Within HSE06, a Ga_Hf-C_O pair in HZO (#7) (polar orthorhombic phase, Hf and Zr in alternate (001) planes, charge 0, spin 1/2, on the O site with 2 Hf and 1 Zr at a mean 2.11 Å, about C1 symmetry, nucleus: Hf with 7 O at 2.09 to 2.29 Å, 3.06 Å from the atom with the most spin) (remark: this charge is never the stable one; the isotropic part lacks core polarization) is found to have a smallest-magnitude principal value of the ¹⁷⁷Hf hyperfine tensor of 21.0 MHz, a ¹⁷⁷Hf HFC principal value Aii (second largest in magnitude) of 21.1 MHz and a ¹⁷⁷Hf A-tensor eigenvalue of largest magnitude of 24.6 MHz.